Formula  Space group  System  Theory  Remark  Result
wurtzite AlN  -  Ru-for-Al substitution, net magnetization 1 μB (q = +2), 0 μB (q = +1)  DFT-HSE06  such values missed their lab check  relaxation energy (charge +2, from the geometry of charge +1) 0.60 eV; Huang Rhys factor (charge +2, from the geometry of charge +1) 8.2; effective phonon energy (charge +2, along the +2/+1 configuration coordinate) 62 meV; relaxation energy (charge +1, from the geometry of charge +2) 0.63 eV; Huang Rhys factor (charge +1, from the geometry of charge +2) 8.5; effective phonon energy (charge +1, along the +2/+1 configuration coordinate) 63 meV
HfO2 in non-crystalline form  -  reaction Hf-O + H2O → Hf-OH + H-O of one molecule with one Hf-O bond, attack on the Hf of an HfO6 unit at one 2.08 Å bond chosen for a low saddle point, leaving O shared by 3 Hf at 106° and 147° to that bond  r2SCAN+rVV10  not checked against measurements; a learned potential made the glass; other bonds change too; the search is unsure in glasses with a metal  energy of the molecule beside the bond before it reacts (relative to the free gas and the empty glass) -1.34 eV
a-In–Ga–Zn–O with cation ratio In:Ga:Zn = 1:3:6  -  O atom (neighbours Zn at 1.88 Å (which has 4 O), Zn at 1.91 Å (4 O), In at 2.13 Å (5 O); 2.81 Å from the defect) at an O vacancy (charge +1; the missing O was bonded to 1 Ga and 3 Zn; nearest metals Zn at 1.8 Å, Zn at 2.1 Å, Zn at 2.3 Å, Ga at 2.7 Å and Zn at 2.9 Å)  HSE06 on r2SCAN geometries  a learned potential made the glass; this form is never the stable one in HSE06  net s spin on the atom (in its PAW sphere) 0.006 electrons; net p spin on the atom (in its PAW sphere) 0.042 electrons
amorphous gallium zinc oxide with an atomic Ga:Zn ratio of 2:1  -  Ga atom (bonded to 4 O; 2.41 Å from the defect) at an O vacancy holding one H (charge +1; as H on metal; the missing O was bonded to 3 Ga; nearest metals Ga at 1.9 Å, Ga at 2.4 Å, Ga at 2.6 Å, Ga at 3.0 Å and Zn at 3.3 Å)  HSE06 on r2SCAN geometries  such values missed their lab check; a learned potential made the glass; includes a lasting rearrangement of the glass  quadrupole coupling C_Q of ⁷¹Ga 28.4 MHz
gas-phase reaction Ti(OEt)4 + H2O → Ti(OH)(OEt)3 + EtOH  -  -  transition-state theory on ωB97M-V//PBE0-D3(BJ)  not checked against measurements; the barrier from the reactants' complex may be much higher  log10 of the rate per molecule in s⁻¹ under 100 Pa of the co-reactant (200 °C) -0.1; log10 of the rate per molecule in s⁻¹ under 100 Pa of the co-reactant (300 °C) 0.2; log10 of the rate per molecule in s⁻¹ under 100 Pa of the co-reactant (400 °C) 0.5
cleavage of cyclo[CH(SiI)CHCHCHCH]* to give C5H5* and SiI* over Si-terminated IrSi(011) (unit cell with b < a < c)  -  -  harmonic transition-state theory on r2SCAN+rVV10//rev-vdW-DF2  the same calculation in rev-vdW-DF2 missed its lab check on barriers; no saddle, as the path falls straight to the products; further bonds break past the saddle  log10 of the forward rate constant in s⁻¹ (200 °C) 7.8; log10 of the forward rate constant in s⁻¹ (300 °C) 9.1; log10 of the forward rate constant in s⁻¹ (400 °C) 9.8
trigonal W2C  P-31m, #162  Ni diffusing interstitially  RPBE on r2SCAN geometries  not checked against measurements  migration barrier (within the (001) plane) 2.09 eV; migration barrier (in all three dimensions) 2.37 eV; solution energy at the highest saddle (against bulk Ni) 4.54 eV
the reaction Mo(cyclo[CCHCHCHCHCH])(C6H6)* → Mo(C6H6)* + cyclo[CCHCHCHCHCH]* on Si-terminated tetragonal MoSi2(112)  -  -  RPBE//rev-vdW-DF2  this method puts whole depositions too far uphill  reaction energy (each species adsorbed separately) -1.75 eV
gaseous [CuI]2  -  name: copper monoiodide dimer  ωB97X-D3(BJ)  -  harmonic wavenumber (mode 1 of 6 in ascending order) 60 cm-1; harmonic wavenumber (mode 2 of 6 in ascending order) 124 cm-1; harmonic wavenumber (mode 3 of 6 in ascending order) 126 cm-1; harmonic wavenumber (mode 4 of 6 in ascending order) 189 cm-1; harmonic wavenumber (mode 5 of 6 in ascending order) 232 cm-1; harmonic wavenumber (mode 6 of 6 in ascending order) 241 cm-1
a-InGaZnO4 (cooling rate 270 K/ps)  -  O atom (neighbours Ga at 1.87 Å (which has 4 O), Zn at 2.07 Å (3 O), Zn at 2.09 Å (4 O), Zn at 2.14 Å (5 O); 3.24 Å from the defect) at interstitial H (charge -1; as H on metal; nearest metals Zn at 1.7 Å, In at 1.8 Å, Zn at 2.9 Å, Ga at 3.2 Å and In at 3.4 Å)  HSE06 on r2SCAN geometries  such values missed their lab check; a learned potential made the glass; usually not the lowest form at this charge; includes a lasting rearrangement of the glass  quadrupole coupling C_Q of ¹⁷O 3.96 MHz; field-gradient asymmetry η 0.17
O diffusion along the Σ13 (31-40)[0001] symmetric tilt grain boundary in hcp Ru  -  -  DFT-r2SCAN  this method missed its lab check  activation energy including any defect formation (along [0001]) 0.83 eV; activation energy including any defect formation (along [5-720]) 1.67 eV; activation energy in the easiest direction minus the bulk's -0.31 eV; activation energy in the easiest direction minus the bulk's, plus the segregation energy -2.15 eV
cubic Au  Fm-3m, #225  [100] tensile deformation with full transverse and shear relaxation  DFT-r2SCAN  -  transverse strain (perpendicular to the load and to [010], at 1% tensile strain) -0.5 %; transverse strain (perpendicular to the load and to [010], at 2.5% tensile strain) -1.1 %; transverse strain (perpendicular to the load and to [010], at 5% tensile strain) -2.1 %; transverse strain (perpendicular to the load and to [010], at 7.5% tensile strain) -3.0 %